Calculated properties

Q: What does PBEsol+DMFT give for SrRhGa [P4/nmm, #129] (ε_biax = +0.75% in the (001) plane)?
A: The largest lasting moment of a d shell in the paramagnet is 0.011 μB, the largest instantaneous moment of a d shell is 1.114 μB and the mass enhancement of the quasiparticles is 1.030.

Task: estimate the PBEsol+DMFT result for Ta4Nb2C3 [P31m].
Answer: largest lasting moment of a d shell in the paramagnet 0.063 μB, largest instantaneous moment of a d shell 1.679 μB and mass enhancement of the quasiparticles 1.030

Q: What does PBEsol+DMFT give for tetragonal Mn3Ga (uniaxial strain ∥ [001]: +2%, transverse dimensions constant)?
A: The largest lasting moment of a d shell in the paramagnet is 3.037 μB and the largest instantaneous moment of a d shell is 3.340 μB.

Task: estimate the PBEsol+DMFT result for MnO [Cmc21, #36] (ε_biax = -1% in the (001) plane).
Answer: largest lasting moment of a d shell in the paramagnet 4.814 μB and largest instantaneous moment of a d shell 4.832 μB

Task: estimate the PBEsol+DMFT result for Hf2MoIn [P4/mmm, #123].
Answer: largest lasting moment of a d shell in the paramagnet 0.081 μB, largest instantaneous moment of a d shell 1.679 μB and mass enhancement of the quasiparticles 1.043

Task: estimate the PBEsol+DMFT result for CaMnCr4Se8 [F-43m, #216] (-0.5% [111] uniaxial strain).
Answer: largest lasting moment of a d shell in the paramagnet 4.794 μB and largest instantaneous moment of a d shell 4.817 μB

Task: estimate the PBEsol+DMFT result for VAg2 [P6/mmm] (remark: not the ground state).
Answer: largest lasting moment of a d shell in the paramagnet 2.815 μB and largest instantaneous moment of a d shell 3.174 μB

Task: estimate the PBEsol+DMFT result for Mn2CSb [P63/mmc, #194].
Answer: largest lasting moment of a d shell in the paramagnet 1.832 μB, largest instantaneous moment of a d shell 2.605 μB and mass enhancement of the quasiparticles 3.631

Q: What does PBEsol+DMFT give for AlB2-type TiB2 [P6/mmm, #191] (-1.5% [11-20] uniaxial strain)?
A: The largest lasting moment of a d shell in the paramagnet is 0.049 μB, the largest instantaneous moment of a d shell is 1.553 μB and the mass enhancement of the quasiparticles is 1.086.

Q: What does PBEsol+DMFT give for NbVAu2 [P4/mmm, #123] (+1.5% biaxial strain in (110), no Poisson relaxation)?
A: The largest lasting moment of a d shell in the paramagnet is 0.977 μB, the largest instantaneous moment of a d shell is 2.160 μB and the mass enhancement of the quasiparticles is 1.621.

Task: estimate the PBEsol+DMFT result for SrCo2Sn2 [I4/mmm, #139].
Answer: largest lasting moment of a d shell in the paramagnet 0.299 μB, largest instantaneous moment of a d shell 1.439 μB and mass enhancement of the quasiparticles 1.538

Task: estimate the PBEsol+DMFT result for CaScNi2As2 [P-3m1] (on the lattice of CaYNi2As2).
Answer: largest lasting moment of a d shell in the paramagnet 0.079 μB, largest instantaneous moment of a d shell 0.950 μB and mass enhancement of the quasiparticles 1.287